DFT results

Calculations on SiGe (P3m1) with r²SCAN yield an effective mass of electrons of 0.26 mₑ. With GFN1-xTB (tight binding), we obtain for trigonal SnNb3S5Se3 (P3m1) (at 1 GPa) (remark: doubtful: it relaxed to a cell whose proportions differ from the given one's by over 8%) an electronic DOS in a window of about ±0.4 eV centered on the Fermi energy of 0.867 states/eV per atom. With GGA-PBEsol, we obtain for InGeP (P3m1) an atomic volume of 24.6 Å^3/atom. Calculations on Ba4Ni (Pm-3m) with r²SCAN+SOC yield an electronic DOS in a window of about ±0.2 eV centered on the Fermi energy of 0.790 states/eV per atom.